Simulation summary

Ru(acac)3* -> Ru(CH₃C(O)CHC(CH₂)O)(acac)2* + H* on Ru(0001), Si precoverage 15.7 per nm², 1.59 nm² cell, acac: acetylacetonate by harmonic transition-state theory on RPBE//rev-vdW-DF2 (remark: the search may have missed a lower arrangement of the layer; the reactant is unbound in this method, so this means little) -> log10 of the forward rate constant in s⁻¹ (200 °C) 5.1, log10 of the forward rate constant in s⁻¹ (300 °C) 6.3, log10 of the forward rate constant in s⁻¹ (400 °C) 7.3
reaction Ir(cod)(Cp)* → Ir(cyclo[CCH2CH2CHCHCH2CH2CH])(Cp)* + H* on Ir(111) precovered with 1.2 (Cp) per nm², 1.61 nm² cell, cod: 1,5-cyclooctadiene by harmonic transition-state theory on r2SCAN+rVV10//rev-vdW-DF2 (remark: the same calculation in rev-vdW-DF2 missed its lab check on clean surfaces' barriers; may be too fast, as any rise to the separated fragments isn't counted) -> log10 of the forward rate constant in s⁻¹ (200 °C) 7.7, log10 of the forward rate constant in s⁻¹ (300 °C) 8.7, log10 of the forward rate constant in s⁻¹ (400 °C) 9.3
formation of cyclo[CH₂CH₂CH₂CHCHCH]* and H* from cyclo[CH₂CH₂CH₂CH₂CHCH]* on the RuAl(110) facet with Al/Ru termination by harmonic transition-state theory on rev-vdW-DF2 (remark: this method missed its lab check on barriers) -> log10 of the forward rate constant in s⁻¹ (200 °C) 11.9, log10 of the forward rate constant in s⁻¹ (300 °C) 12.1, log10 of the forward rate constant in s⁻¹ (400 °C) 12.2, log10 of the backward rate constant in s⁻¹ (300 °C, per site at unit coverages) 7.4, log10 of the reaction probability per collision from the gas (300 °C) 0.0
splitting of adsorbed MoCl₅ into adsorbed MoCl₄ and one chlorine adatom on Si-terminated Mo₃Si(110) with silicon predeposited at an areal density of 8.9 atoms/nm², cell cross-section 1.35 nm^2 by harmonic transition-state theory on rev-vdW-DF2 (remark: this method missed its lab check on clean surfaces' barriers; it may split as it lands; further bonds break past the saddle) -> log10 of the forward rate constant in s⁻¹ (200 °C) 8.6, log10 of the forward rate constant in s⁻¹ (300 °C) 9.3, log10 of the forward rate constant in s⁻¹ (400 °C) 9.7
decomposition of surface-bound PtF₆ to surface-bound PtF₅ and F on Si-terminated PtSi(011) (b < a < c) bearing an H precoverage of 2.5 per nm², cell cross-section 1.58 nm^2 by harmonic transition-state theory on optB88-vdW//rev-vdW-DF2 (remark: the same calculation in rev-vdW-DF2 missed its lab check on clean surfaces' barriers; it may split as it lands; may be too fast, as any rise to the separated fragments isn't counted; further bonds break past the saddle) -> log10 of the forward rate constant in s⁻¹ (200 °C) 12.5, log10 of the forward rate constant in s⁻¹ (300 °C) 12.6, log10 of the forward rate constant in s⁻¹ (400 °C) 12.7
Al(C₂H₅)I₂(ads) → AlI₂(ads) + C₂H₅(ads) on η2-phase CuAl(001), Al/Cu-terminated, Miller indices referred to axes b < c < a by harmonic transition-state theory on r2SCAN+rVV10//rev-vdW-DF2 (remark: the same calculation in rev-vdW-DF2 missed its lab check on barriers) -> log10 of the forward rate constant in s⁻¹ (200 °C) 6.4, log10 of the forward rate constant in s⁻¹ (300 °C) 7.4, log10 of the forward rate constant in s⁻¹ (400 °C) 8.1, log10 of the backward rate constant in s⁻¹ (300 °C, per site at unit coverages) 8.7, log10 of the reaction probability per collision from the gas (300 °C) 0.0
elementary step Hf(NH₂)Br₄* → HfBr₄* + NH₂* on HfN(100) with mixed Hf/N termination by harmonic transition-state theory on rev-vdW-DF2 (remark: this method missed its lab check on barriers) -> log10 of the forward rate constant in s⁻¹ (200 °C) 1.5, log10 of the forward rate constant in s⁻¹ (300 °C) 3.4, log10 of the forward rate constant in s⁻¹ (400 °C) 4.8, log10 of the backward rate constant in s⁻¹ (300 °C, per site at unit coverages) 4.6
reaction Rh(C2H4)2(acac)* → Rh(CH3C(O)CHC(CH2)O)(C2H4)2* + H* on Rh(111) precovered with 10.2 O per nm², 1.57 nm² cell, acac: acetylacetonate by harmonic transition-state theory on r2SCAN+rVV10//rev-vdW-DF2 (remark: the same calculation in rev-vdW-DF2 missed its lab check on clean surfaces' barriers; the energy of spin polarization is rev-vdW-DF2's; includes a transfer of charge that depends on the cell, and is probably overstated; the slab's lower magnetic state isn't used; may be too fast, as any rise to the separated fragments isn't counted) -> log10 of the forward rate constant in s⁻¹ (200 °C) 2.8, log10 of the forward rate constant in s⁻¹ (300 °C) 4.5, log10 of the forward rate constant in s⁻¹ (400 °C) 5.7
CH₃CH(CH₃)OH* → CH₃CH(CH₂)OH* + H* on EtCp-precovered Mo(110) (2.3 EtCp/nm²), cell cross-section 1.75 nm^2 by harmonic transition-state theory on rev-vdW-DF2 (remark: this method missed its lab check on clean surfaces' barriers; may be too fast, as any rise to the separated fragments isn't counted) -> log10 of the forward rate constant in s⁻¹ (200 °C) 3.1, log10 of the forward rate constant in s⁻¹ (300 °C) 4.7, log10 of the forward rate constant in s⁻¹ (400 °C) 5.9, log10 of the reaction probability per collision from the gas (300 °C, if the layer doesn't block it) -7.7
the reaction Al(dmap)(CH3)2* → Al(CH3)2* + dmap* on Al/Cu-terminated θ-CuAl2(101), dmap: 1-dimethylamino-2-propoxide by harmonic transition-state theory on r2SCAN+rVV10//rev-vdW-DF2 (remark: the same calculation in rev-vdW-DF2 missed its lab check on barriers; DFT didn't follow the whole path) -> log10 of the forward rate constant in s⁻¹ (200 °C) 2.9, log10 of the forward rate constant in s⁻¹ (300 °C) 4.6, log10 of the forward rate constant in s⁻¹ (400 °C) 5.8, log10 of the backward rate constant in s⁻¹ (300 °C, per site at unit coverages) 5.4, log10 of the reaction probability per collision from the gas (300 °C) -0.1
Al(N(CH₃)₂)I(ads) → AlI(ads) + N(CH₃)₂(ads) on D0₂₃ ZrAl₃(110) (Al-terminated) by harmonic transition-state theory on optB88-vdW//rev-vdW-DF2 (remark: the same calculation in rev-vdW-DF2 missed its lab check on barriers) -> log10 of the forward rate constant in s⁻¹ (200 °C) 3.8, log10 of the forward rate constant in s⁻¹ (300 °C) 5.5, log10 of the forward rate constant in s⁻¹ (400 °C) 6.7, log10 of the backward rate constant in s⁻¹ (300 °C, per site at unit coverages) 7.1
MoBr₄* + SiH₃* → MoBr₃* + SiH₃Br* step on the (110) surface of Mo₅Si₃ with Si termination by harmonic transition-state theory on rev-vdW-DF2 (remark: this method missed its lab check on barriers; close to its periodic image, so may depend on the cell's size) -> log10 of the forward rate constant in s⁻¹ (200 °C, per site at unit coverages) 0.0, log10 of the forward rate constant in s⁻¹ (300 °C, per site at unit coverages) 2.2, log10 of the forward rate constant in s⁻¹ (400 °C, per site at unit coverages) 3.7, log10 of the backward rate constant in s⁻¹ (300 °C, per site at unit coverages) -7.9
reaction ZrF₃* → ZrF₂* + F* on Si-terminated ZrSi₂(021) (axes c < a < b) by harmonic transition-state theory on rev-vdW-DF2 (remark: this method missed its lab check on barriers) -> log10 of the forward rate constant in s⁻¹ (200 °C) 2.8, log10 of the forward rate constant in s⁻¹ (300 °C) 4.6, log10 of the forward rate constant in s⁻¹ (400 °C) 5.8, log10 of the backward rate constant in s⁻¹ (300 °C, per site at unit coverages) 6.9
cleavage of SiH₂I₂* into SiHI₂* + H* on a CoSi₂(111) slab terminated by Si and pre-covered by 3.6 CO per nm², cell cross-section 1.12 nm^2 by harmonic transition-state theory on RPBE//rev-vdW-DF2 (remark: the reactant is unbound in this method, so this means little) -> log10 of the forward rate constant in s⁻¹ (200 °C) 5.8, log10 of the forward rate constant in s⁻¹ (300 °C) 7.0, log10 of the forward rate constant in s⁻¹ (400 °C) 7.8
the reaction Si3H8* → SiH3SiH2SiH2* + H* on Si-terminated MnP-type RhSi(011) (axes b < a < c) precovered with 10.1 F per nm², 1.58 nm² cell by harmonic transition-state theory on optB88-vdW//rev-vdW-DF2 (remark: the same calculation in rev-vdW-DF2 missed its lab check on clean surfaces' barriers; the surface itself rearranges; the layer rearranges into a lower form than its reference; the layer has a lower arrangement that the search missed; counts from the reactant's rearranged layer; may include a further rebuilding of the surface; a lower path, on which other bonds change too, may exist; the barrier may be too low, as DFT didn't follow the whole path; DFT didn't follow the whole path) -> log10 of the forward rate constant in s⁻¹ (200 °C) 9.3, log10 of the forward rate constant in s⁻¹ (300 °C) 9.9, log10 of the forward rate constant in s⁻¹ (400 °C) 10.3
AlH(CH₃)₂* dissociation to Al(CH₃)₂* and H* on the Al/Sc-terminated Al₃Sc(111) surface at a preadsorbed N(CH₃)₂ coverage of 4.3 nm⁻², cell cross-section 1.16 nm^2 by harmonic transition-state theory on rev-vdW-DF2 (remark: this method missed its lab check on clean surfaces' barriers) -> log10 of the forward rate constant in s⁻¹ (200 °C) 11.1, log10 of the forward rate constant in s⁻¹ (300 °C) 11.3, log10 of the forward rate constant in s⁻¹ (400 °C) 11.5, log10 of the backward rate constant in s⁻¹ (300 °C, per site at unit coverages) 10.4
the reaction TaCl* → Ta* + Cl* on Al-terminated Al3Ta(110) precovered with 2.9 I per nm², 1.4 nm² cell by harmonic transition-state theory on RPBE//rev-vdW-DF2 (remark: an adsorbed state may be short-lived) -> log10 of the forward rate constant in s⁻¹ (200 °C) 8.0, log10 of the forward rate constant in s⁻¹ (300 °C) 8.7, log10 of the forward rate constant in s⁻¹ (400 °C) 9.3, log10 of the backward rate constant in s⁻¹ (300 °C, per site at unit coverages) 9.5
the reaction SiH2Cl2* → SiHCl2* + H* on Si-terminated IrSi(011) (axes b < a < c) precovered with 19.1 Ir per nm², 1.57 nm² cell by harmonic transition-state theory on RPBE//rev-vdW-DF2 (remark: the surface itself rearranges; it may split as it lands; the saddle is mainly another motion than the bond's breaking; the reactant is unbound in this method, so this means little) -> log10 of the forward rate constant in s⁻¹ (200 °C) 10.1, log10 of the forward rate constant in s⁻¹ (300 °C) 10.4, log10 of the forward rate constant in s⁻¹ (400 °C) 10.7
bond cleavage in AlCl₃* yielding AlCl₂* and Cl* on the Al/Ni-terminated (110) facet of NiAl decorated with Ni adatoms at 22.4 nm⁻², cell cross-section 0.94 nm^2 by harmonic transition-state theory on r2SCAN+rVV10//rev-vdW-DF2 (remark: the same calculation in rev-vdW-DF2 missed its lab check on clean surfaces' barriers; the surface itself rearranges; may include the slab's own magnetism; the program warned about an electronic state; the layer rearranges into a higher form than its reference, and a lower one may exist; may be too fast, as any rise to the separated fragments isn't counted) -> log10 of the forward rate constant in s⁻¹ (200 °C) 9.4, log10 of the forward rate constant in s⁻¹ (300 °C) 10.0, log10 of the forward rate constant in s⁻¹ (400 °C) 10.4
the reaction H2* → 2 H* on Ru/Si-terminated CsCl-type RuSi(110) precovered with 14.4 Si per nm², 0.97 nm² cell by harmonic transition-state theory on r2SCAN+rVV10//rev-vdW-DF2 (remark: the same calculation in rev-vdW-DF2 missed its lab check on clean surfaces' barriers) -> log10 of the forward rate constant in s⁻¹ (200 °C) 1.7, log10 of the forward rate constant in s⁻¹ (300 °C) 3.1, log10 of the forward rate constant in s⁻¹ (400 °C) 4.1, log10 of the reaction probability per collision from the gas (300 °C) -8.6
reaction Ni(CO)* → Ni* + CO* on Ni-terminated δ-Ni2Si(100) (axes b < a < c) precovered with 5.7 CO per nm², cell cross-section 1.05 nm^2 by harmonic transition-state theory on r2SCAN+rVV10//rev-vdW-DF2 (remark: the same calculation in rev-vdW-DF2 missed its lab check on clean surfaces' barriers; the surface itself rearranges; no saddle, and the path may rise further; may be too fast, as any rise to the separated fragments isn't counted) -> log10 of the forward rate constant in s⁻¹ (200 °C) 1.7, log10 of the forward rate constant in s⁻¹ (300 °C) 3.5, log10 of the forward rate constant in s⁻¹ (400 °C) 4.7
reaction Ti(CH2)(CH3)Cp2* → Ti(CH3)Cp2* + CH2* on N/Ti-terminated TiN(100) by harmonic transition-state theory on RPBE//rev-vdW-DF2 (remark: the barrier may be too low, as DFT didn't follow the whole path) -> log10 of the forward rate constant in s⁻¹ (200 °C) -0.6, log10 of the forward rate constant in s⁻¹ (300 °C) 1.8, log10 of the forward rate constant in s⁻¹ (400 °C) 3.4, log10 of the backward rate constant in s⁻¹ (300 °C, per site at unit coverages) 13.1
the reaction Ti(CH3CH(CH3)O)4* + H* → Ti(CH3CH(CH3)O)3* + CH3CH(CH3)OH* on Si/Ti-terminated C54-TiSi2(131) (axes a < b < c) by harmonic transition-state theory on optB88-vdW//rev-vdW-DF2 (remark: the same calculation in rev-vdW-DF2 missed its lab check on barriers; the saddle is only one stage's, and another may be higher; DFT didn't follow the whole path) -> log10 of the forward rate constant in s⁻¹ (200 °C, per site at unit coverages) -2.7, log10 of the forward rate constant in s⁻¹ (300 °C, per site at unit coverages) 0.1, log10 of the forward rate constant in s⁻¹ (400 °C, per site at unit coverages) 2.0, log10 of the backward rate constant in s⁻¹ (300 °C, per site at unit coverages) -5.4
the reaction SiBr3CH3* → SiBr3* + CH3* on Si-terminated HfSi(210) (axes b < c < a) by harmonic transition-state theory on optB88-vdW//rev-vdW-DF2 (remark: the same calculation in rev-vdW-DF2 missed its lab check on barriers; the path may rise further; only an estimate, as no saddle converged; further bonds break past the saddle) -> log10 of the forward rate constant in s⁻¹ (200 °C) 11.2, log10 of the forward rate constant in s⁻¹ (300 °C) 11.4, log10 of the forward rate constant in s⁻¹ (400 °C) 11.5, log10 of the backward rate constant in s⁻¹ (300 °C, per site at unit coverages) 4.3, log10 of the reaction probability per collision from the gas (300 °C) 0.0
reaction Ni(tmeda)Cl* → Ni(tmeda)* + Cl* on Ni(111), tmeda: tetramethylethylenediamine by harmonic transition-state theory on r2SCAN+rVV10//rev-vdW-DF2 (remark: the same calculation in rev-vdW-DF2 missed its lab check on barriers) -> log10 of the forward rate constant in s⁻¹ (200 °C) 11.7, log10 of the forward rate constant in s⁻¹ (300 °C) 11.8, log10 of the forward rate constant in s⁻¹ (400 °C) 11.9, log10 of the backward rate constant in s⁻¹ (300 °C, per site at unit coverages) 10.9
surface reaction SiH₃N(CH₃)₂(a) → N(CH₃)₂(a) + SiH₃(a) on Si-terminated TaSi₂(101̄2) with F preadsorbed at 15.7 atoms nm⁻², cell cross-section 1.53 nm^2 by harmonic transition-state theory on RPBE//rev-vdW-DF2 (remark: the surface itself rearranges; the layer rearranges into a lower form than its reference; it may split as it lands; the layer has a lower arrangement that the search missed; the barrier may be too high, as the path starts above the reactants' lowest state; counts from the reactant's rearranged layer; the top may be too high, as its layer is in a higher form than the reactant's; the search may have missed a lower arrangement of the layer; may include a further rebuilding of the surface; only an estimate, as no saddle converged; may be too fast, as any rise to the separated fragments isn't counted) -> log10 of the forward rate constant in s⁻¹ (200 °C) -19.5, log10 of the forward rate constant in s⁻¹ (300 °C) -14.1, log10 of the forward rate constant in s⁻¹ (400 °C) -10.3
surface dissociation of adsorbed H₂ to 2 adsorbed H atoms on the aluminum-terminated (101̄1) facet of Ni₂Al₃ by harmonic transition-state theory on r2SCAN+rVV10//rev-vdW-DF2 (remark: the same calculation in rev-vdW-DF2 missed its lab check on barriers) -> log10 of the forward rate constant in s⁻¹ (200 °C) 7.9, log10 of the forward rate constant in s⁻¹ (300 °C) 8.2, log10 of the forward rate constant in s⁻¹ (400 °C) 8.4, log10 of the backward rate constant in s⁻¹ (300 °C, per site at unit coverages) 3.0, log10 of the reaction probability per collision from the gas (300 °C) -3.2